At the r2SCAN+SOC level, a Si substitutional on As (site 2 of 2) in In₄PAs₂Sb [I4̄] (1 in every 8 substituted) (remark: doubtful: it includes the strain energy of another functional's geometry) shows a substitution energy of 1.7 eV.
At the SCAN+rVV10 level, a Cd substitutional on Hg in HHgOF [P2₁2₁2₁] (1 in every 8 substituted) (remark: doubtful: it includes the strain energy of another functional's geometry) shows a substitution energy of -2.3 eV.